Computed values

compound; space group; case; functional; remark; result
ZrNi₆Al intermetallic; P4/mmm; biaxially strained by +3% in the (110) plane; HSE06; -; "density of states within about 0.2 eV of the Fermi level 0.515 states/eV per atom; energy relative to the unstrained cell 21.39 meV/atom; mean in-plane stress, positive in tension 9.293 GPa"
Ba2GaO4; I4/mmm; -; r²SCAN; doubtful: two programs disagree under PBEsol; density of states within about 0.2 eV of the Fermi level 1.263 states/eV per atom
MgIr₃ intermetallic; Imm2; -; r²SCAN; -; "density of states within about 0.2 eV of the Fermi level 0.445 states/eV per atom; mean Fermi velocity 5.829 10⁵ m/s"
iridium germanide IrGe; P6₃/mmc; lattice parameters set to IrSn values; r²SCAN; -; "density of states within about 0.2 eV of the Fermi level 0.468 states/eV per atom; mean Fermi velocity 6.601 10⁵ m/s"
osmium aluminum silicide Os₄Al₃Si; P4/mmm; lattice parameters set to Fe₄Al₃Si values; r²SCAN; doubtful: it relaxed to a cell whose proportions differ from the given one's by over 8%; density of states within about 0.2 eV of the Fermi level 0.430 states/eV per atom
VHfCSi; Pmn2₁; -; HSE12s; -; density of states within about 0.2 eV of the Fermi level 0.452 states/eV per atom
SrAg₂Al₂ intermetallic; I4/mmm; -; PBEsol; -; "density of states within about 0.2 eV of the Fermi level 0.515 states/eV per atom; shear modulus (Hill average) 16.19 GPa; Young's modulus (Hill average) 44.75 GPa; elastic constant C11 104.3 GPa; elastic constant C12 20.98 GPa; elastic constant C13 60.77 GPa"
PdCu₄Bi intermetallic; F4̄3m; lattice parameters set to PdCu₄Sb values; r²SCAN; -; density of states within about 0.2 eV of the Fermi level 0.360 states/eV per atom
SrMgZrPt2; I-4m2; on the lattice of SrMgTiPt2; HSE12s; -; density of states within about 0.2 eV of the Fermi level 0.647 states/eV per atom
SrAgGaN; P4/nmm; on the lattice of SrCuGaN; HISS+SOC; doubtful; density of states within about 0.2 eV of the Fermi level 0.192 states/eV per atom
Ag3Si2; R-3m; -; AM05; -; density of states within about 0.2 eV of the Fermi level 0.283 states/eV per atom
Si₂CGe; Fmm2; -; r²SCAN; -; density of states within about 0.2 eV of the Fermi level 0.035 states/eV per atom
NbW₃ intermetallic; Immm; at a pressure of 6 GPa; rev-vdW-DF2; -; "density of states within about 0.2 eV of the Fermi level 0.390 states/eV per atom; mean Fermi velocity 7.925 10⁵ m/s"
V₂NbCN₂; Amm2; -; PBEsol; -; "density of states within about 0.2 eV of the Fermi level 0.578 states/eV per atom; shear modulus (Hill average) 211.3 GPa; Young's modulus (Hill average) 520.9 GPa; Drude plasma energy (mean over directions) 3.259 eV; resistivity times mean free path, ρλ (mean over directions) 12.88 10⁻¹⁶ Ω m²; Poisson's ratio (Hill average) 0.233"
ordered Sn₀.₄Si₀.₆; Cm; lattice parameters set to Ge₂Si₃ values; r²SCAN; -; density of states within about 0.2 eV of the Fermi level 0.068 states/eV per atom
ordered PtS₀.₅Se₁.₅; Cm; at a pressure of 4 GPa; LDA; -; density of states within about 0.2 eV of the Fermi level 0.232 states/eV per atom